Computed values

When Mg3Sb2 (P-3m1) is calculated with DFT-r2SCAN, the lattice constant a is 4.570 Å and the lattice constant c is 7.236 Å. As measured, it has a = 4.58 Å (α, hP5).
When a neutral Al-on-P antisite (next to 1 Ga and 3 In) in In4GaAlP6 (Pm) (24-atom cell, from the pure elements) is calculated with PET-OMat-S (machine-learned potential), the formation energy is 2.4 eV.
We ran PBE+U on TiIrO4 (P21/c) and found that its density of states within about 0.4 eV of the Fermi level is 0.443 states/eV per atom.
When a neutral native O interstitial in Ba2IrO4 (I4/mmm) (35-atom cell, from the pure elements) is calculated with DFT-PBE (remark: doubtful: it includes the strain energy of another functional's geometry), the formation energy is 1.4 eV.
We ran DFT-PBE on a (110)-oriented surface of vacancy-ordered double perovskite Cs2PbCl6 (15.3 Å film) and found that its mean distance to the nearest neighbour is 2.826 Å, its distance between the film's outermost nuclei is 14.95 Å and its shortest distance between two atoms is 2.551 Å.
We ran DFT-PBEsol on a neutral Ga antisite on the As site in GaAlAsSb (R3m) (28-atom cell) and found that its mean outward shift of the defect site's first shell of neighbours is -0.024 Å and its largest shift of a host atom is 0.096 Å.
We ran PBE+D3(BJ) on a substitutional Bi impurity at the W site in NbWO4 (P-6m2) (under +1.5% of biaxial strain in the (0001) plane, 1 in 4) and found that its substitution energy is 6.0 eV.
We ran DFT-PBE on a neutral Ti vacancy in B2 TiZn (Pm-3m) (32-atom cell, Zn-rich) (remark: doubtful) and found that its formation energy is 1.4 eV.